DFT results

* substrate-free Hf0.5Zr0.5O2 film 8 cation layers thick, cut parallel to the (101) plane of the tetragonal P42/nmc crystal, indexed on a 3.6 × 3.6 × 5.2 Å cell, Hf and Zr in alternate planes, with 4 H2O taken up on each face per 45 Å² cell: r2SCAN+rVV10 (remark: not checked against measurements) energy relative to the bulk monoclinic (P21/c) phase and free H2O at 0 K 44.3 meV per cation, energy of the crystal that it was cut from relative to the bulk monoclinic (P21/c) phase 94.9 meV per cation
* hydroxylated monoclinic HfO2(-111), with 2.3 terminal OH and 2.3 bridging OH per nm², Ru atom (in C5H5Ru; bonded to 5 C, and to 3 O and Hf of the surface) of the adsorbed product of the step O-H* + RuCp2 → O-Ru(C5H5)* + CpH, coverage 0.76 per nm²: r2SCAN ΔSCF on r2SCAN+rVV10 geometries (remark: its lab check passed, but had no case like this; its calibration, in a metal, may not carry over; the product may have lower forms; less sure for a transition metal in a compound) core-level Ru 3d5/2 binding energy (from the vacuum level of the adsorbate-free surface, calibrated to one measured line) 285.94 eV
* amorphous ternary oxide containing indium and gallium in a mole ratio of 1 to 1, O atom (neighbours In at 2.19 Å (which has 4 O), In at 2.20 Å (5 O), In at 2.21 Å (6 O), In at 2.24 Å (5 O); 2.76 Å from the defect) at an O vacancy (charge 0; the missing O was bonded to 2 In and 1 Ga; nearest metals Ga at 1.7 Å, In at 1.9 Å, In at 2.0 Å, Ga at 3.7 Å and In at 3.7 Å), 1 eV broadening, energy scale calibrated to ZnO's measured peak: LAK with a full core hole on r2SCAN geometries (remark: not checked against measurements; a learned potential made the glass; the structure isn't a minimum in HSE06) peak cross-section of the O K-edge absorption (1st of 3 peaks) 1.06 Mb, peak cross-section of the O K-edge absorption (2nd of 3 peaks) 0.60 Mb, peak cross-section of the O K-edge absorption (3rd of 3 peaks) 0.86 Mb
* hydrogen-passivated Si0.5Ge0.5(100)-2×1 surface (one H on each dimer atom), C atom (in CH3; bonded to 3 H, and to Si of the surface) of reacted CH2 (turned into CH3 (with H from the slab, on Si)), coverage 0.82 per nm²: HSE06 ΔSCF on r2SCAN+rVV10 geometries (remark: not checked against measurements; one random arrangement of the alloy; other products may be lower) core-level C 1s binding-energy shift (relative to C bonded to 4 H in gaseous CH4) -2.08 eV
* bare amorphous InGaZnO4, N atom (in C10H30N5Ta; bonded to 2 C and Ta, and to Ga of the surface; one of 2 alike) of reacted Ta(NMe2)5 (split into C8H24N4Ta (on Ga and O) and C2H6N (on Ga)), coverage 0.86 per nm²: HSE06 ΔSCF on r2SCAN+rVV10 geometries (remark: its lab check passed, but had no case like this; one small patch, and a learned potential made the glass; other products may be lower) core-level N 1s binding energy (from the vacuum level of the adsorbate-free surface, calibrated to one measured line) 404.35 eV
* amorphous In-Ga-Zn oxide (In:Ga:Zn = 4:1:1), In atom (bonded to 6 O; 3.99 Å from the defect) at an O vacancy holding one H (charge +1; as H on metal; the missing O was bonded to 2 In and 1 Ga; nearest metals In at 2.0 Å, In at 2.2 Å, Ga at 2.9 Å, In at 3.3 Å and In at 3.9 Å): r2SCAN meta-GGA (remark: such values missed their lab check, which had only other elements; a learned potential made the glass; includes a lasting rearrangement of the glass) quadrupole coupling C_Q of ¹¹⁵In 121 MHz, field-gradient asymmetry η 0.81
* amorphous SiO2 surface bearing 4.1 OH groups per nm², reaction [C4H11O2Si]* + Mo(CO)6 → [C4H11O2Si]Mo(CO)5* + CO at a full inhibitor layer of butyltrihydroxysilane (bound by Si(nBu)(OH)3 + H* → SiC4H11O2* + H2O; 2.8 per nm²), 1.45 nm² cell, gas at 10 Pa: transition-state theory on rev-vdW-DF2//r2SCAN+rVV10 (remark: not checked against measurements; an unconfirmed saddle; one patch of a glass that a learned potential made; the separated products may be too high; the slab has a lower form; with estimated vibrations) log10 of the net rate per site in s⁻¹, ignoring competing reactions (150 °C) -10.8, log10 of the net rate per site in s⁻¹, ignoring competing reactions (250 °C) -8.8, log10 of the net rate per site in s⁻¹, ignoring competing reactions (350 °C) -7.4
* gas-phase abstraction Ni(tmeda)Cl2 + CH3 → Ni(CH3N(CH2)CH2CH2N(CH3)CH3)Cl2 + CH4, tmeda: tetramethylethylenediamine: ωB97M-V//ωB97X-D3(BJ) (remark: this method missed its lab check on transition metals' reaction enthalpies; spin-contaminated) reaction enthalpy at 298 K -83.5 kJ/mol, Gibbs energy of reaction at 100 °C and 1 bar -80.1 kJ/mol, Gibbs energy of reaction at 200 °C and 1 bar -78.9 kJ/mol, Gibbs energy of reaction at 300 °C and 1 bar -77.5 kJ/mol, Gibbs energy of reaction at 400 °C and 1 bar -75.9 kJ/mol
* tetragonal (P42/nmc) phase of HfO2 doped with La on 12.5% of cation sites, with 3.12% of the O sites vacant for charge compensation, clamped to the polar phase's (111) plane at +2% biaxial strain, in its own lowest orientation, one quasi-random Hf28La4O62 cell: DFT-LDA (remark: not checked against measurements; the tetragonal cell is distorted, and is tetragonal only on average) mean optical permittivity 5.07
* Cl-transfer step from adsorbed RuCl2(CO)2 to the Ru(0001) surface, RuCl2(CO)2* → RuCl(CO)2* + Cl*: harmonic transition-state theory on r2SCAN+rVV10//rev-vdW-DF2 (remark: the same calculation in rev-vdW-DF2 missed its lab check on barriers) log10 of the forward rate constant in s⁻¹ (200 °C) 11.7, log10 of the forward rate constant in s⁻¹ (300 °C) 11.9, log10 of the forward rate constant in s⁻¹ (400 °C) 12.0, log10 of the backward rate constant in s⁻¹ (300 °C, per site at unit coverages) 11.7
* w-Al0.75Sc0.25N with 12.5% Ge and 4.17% compensating vacancies on the cation sublattice, stress-free, one quasi-random Al28Sc12Ge6N48 cell, single domain: DFT (PBEsol) (remark: the same calculation in r2SCAN+rVV10 missed its lab check) piezoelectric constant d33 15.8 pm/V, piezoelectric constant d31 -5.1 pm/V, piezoelectric constant d15 -3.2 pm/V, piezoelectric constant d33,f of a clamped film (along c) 10.77 pm/V
* amorphous Al2O3 bearing 7.2 OH groups per square nanometer, Cl atom (no bond to the surface; accepting 3 H bonds from O) of reacted SiMe3Cl (split into C3H9Si (on O) and Cl (with no bond to the surface)), coverage 0.90 per nm²: r2SCAN on r2SCAN+rVV10 geometries (remark: one small patch, and a learned potential made the glass; the surface is metastable, as it has a lower form; other products may be lower) Bader charge of Cl (ground state) -0.75 e, Bader charge of Cl (with the core hole, counting its charge) 0.04 e, adsorbate's gain of Bader electrons with the core hole (which overstates the charge transfer) 0.19